r²SCAN predicts that Na on Cd's site next to a vacancy of Te in zinc-blende CdTe in F-43m (charge -1, atom: Cd with 1 Cd at 2.87 Å, 3 Te at 2.95 to 3.15 Å and 1 Na at 3.53 Å, 2.1 Å from the defect) has a QTAIM atomic charge of Cd in the ground state of 0.32 e and a change in Cd Bader charge relative to the perfect crystal of -0.29 e. r2SCAN+rVV10 gives one Cd atom on suspended graphene with a V2 defect whose 4 dangling-bond atoms are exchanged alternately for N and O (at its final position after adsorption) a q_Bader(Cd) of 0.68 e, a Hirshfeld spin population of Cd, N↑ − N↓ of 0.76 Bohr magnetons, a M_tot of 1 Bohr magnetons, a shortest Cd-N distance of 2.35 Å and a shortest Cd-O distance of 2.47 Å. r²SCAN predicts that (0001) cleavage with Cd replacing Ru atoms at the fracture plane in ruthenium (Ru) in P63/mmc, hexagonal (Cd coverage 3.95 atoms nm⁻² or 1 per 4 primitive 1×1 cells of the plane, no net cell charge, cut through a 2.13 Å interlayer gap, Cd embedded in the bulk before separation) (remark: r2SCAN probably overstates the clean faces' magnetism) has a Cd Bader charge of 0.30 e, a minimum Cd-Ru distance of 2.704 Å and a length increase ΔL perpendicular to the sheet of 0.09 Å. r²SCAN predicts that interstitial Cd (Cd_i) diffusion in zirconium disilicide (ZrSi2) in Cmcm, orthorhombic (c < a < b setting) has a Bader charge of Cd in the lowest-energy configuration of -0.25 e, a m_Cd, lowest-energy state of 0 Bohr magnetons, a relaxation volume Ω_rel of the lowest-energy state of 21.4 Å3, a d_min(Cd-Si) in the lowest-energy configuration of 2.42 Å and a d_min(Cd-Zr) in the lowest-energy configuration of 2.74 Å.